Calculated properties

## F-decorated O vacancy near the interface of amorphous Al₂O₃ on amorphous InGaZnO₄, within non-crystalline Al₂O₃, 1.4 Å from interface no. 2
HSE06 results
remark: one site in one model; shallow levels aren't counted
stable charge across the gap of amorphous InGaZnO4: 1 e